{"compound": "Ce3GeO8", "space_group": "#121", "method": "r²SCAN", "D_calc [g/cm3]": 6.58, "energy above the convex hull of competing phases [meV/atom]": 54, "cohesive energy per atom [eV/atom]": 6.40}
{"compound": "In2SeS2", "space_group": "Cc", "method": "r²SCAN", "D_calc [g/cm3]": 4.51, "energy above the convex hull of competing phases [meV/atom]": 25, "cohesive energy per atom [eV/atom]": 3.36}
{"compound": "W11MoO36", "space_group": "#1", "method": "r2SCAN+rVV10", "D_calc [g/cm3]": 7.32, "energy above the convex hull of competing phases [meV/atom]": 0, "cohesive energy per atom [eV/atom]": 6.50}
{"compound": "Ti4Fe2O", "space_group": "#227", "method": "HSE06", "D_calc [g/cm3]": 5.69, "energy above the convex hull of competing phases [meV/atom]": 51}